Formula & System & Theory & Static permittivity perpendicular to c (at fixed strain) & Static permittivity along c (at fixed strain) \\
\hline
Mg-substituted wurtzite Al0.75Sc0.25N, 6.25% on cation sites, with 2.08% of N sites vacant to compensate & relaxed lattice parameters and positions (zero stress), one Al33Sc12Mg3N47 SQS, no configurational averaging & PBEsol & 9.77 & 13.81 \\